ordered Zr0.5Ti0.5S2 (Imma) | LDA (remark: doubtful: the cell and its end members may not have kept one structure) | mixing enthalpy with respect to Fd-3m TiS2 and Fd-3m ZrS2 13.98 meV per atom
ordered Zr0.75Ti0.25S2 (R-3m) | CAM-B3LYP (remark: doubtful: it includes the strain energy of another functional's geometry) | mixing enthalpy with respect to Fd-3m TiS2 and Fd-3m ZrS2 10.69 meV per atom